Calculated properties

nickel cluster (n = 3) on a bare RuO2(110) substrate, energetically best mounded or standing shape | GGA-PBEsol (remark: the slab's magnetism may be an artefact) | shortest Ni-Ni internuclear distance in the cluster: 2.18 Å | nearest-neighbour distance to surface O: 1.86 Å | Q_Bader of the cluster: 1.00 e | cluster net spin magnetic moment from Hirshfeld analysis: 2.7 μ_B | adhesion energy from a single-point free-cluster reference at the supported geometry (positive if bound): 6.02 eV